Computed values

AlMeCl2 adsorbed on Ir(111), with a quarter layer of O in fcc hollows (2×2), associative (non-dissociative) adsorption at 0.98 nm⁻² by vdW-DF2 (remark: at best metastable, as a reacted form is lower in r2SCAN+rVV10) → shortest adsorbate–surface Al–O distance 1.85 angstrom
AlMe2Cl adsorbed on amorphous Si2N2O with 1.7 NH2, 3.4 OH and 3.4 NH per nm², coverage 0.85 per nm², intact by r2SCAN+rVV10 (remark: one small patch, and a learned potential made the glass; the surface is metastable, as it has a lower form) → shortest adsorbate–surface Al–O distance 1.91 angstrom, length of the shortest O-H···Cl H-bond, measured from the surface H atom to the acceptor 2.09 angstrom, largest Δd(Al-Cl) on adsorption 0.096 angstrom, largest Δd(Al-C) on adsorption 0.029 angstrom